First-principles data

Ag3CoF6 (P21/c) by r²SCAN+U shifted to the HSE06 gap => calculated optical absorption onset relative to Eg 0.02 eV, direct absorption edge (α = 10 μm⁻¹) 2.62 eV, absorption coefficient at 589 nm from direct transitions 0.00 per μm, ideal solar cell efficiency for a 0.5 μm thick absorber with direct absorption only 11.3 %
LaAgSnTe3 (P21/m, monoclinic) by r²SCAN+rVV10 shifted to the HSE06 gap => calculated optical absorption onset relative to Eg 0.39 eV, direct absorption edge (α = 10 μm⁻¹) 1.94 eV, absorption coefficient at 589 nm from direct transitions 17 per μm, ideal solar cell efficiency for a 0.5 μm thick absorber with direct absorption only 22.5 %